cubic gallium monoarsenide, Be-on-Ga substitution adjacent to an O-on-As substitution, charge 0, atom: As with 1 Be at 2.21 Å and 3 Ga at 2.45 to 2.46 Å, 2.2 Å from the defect by DFT (r2SCAN) → net Bader charge on As in the ground state -1.02 e, change in As Bader charge relative to the perfect crystal -0.35 e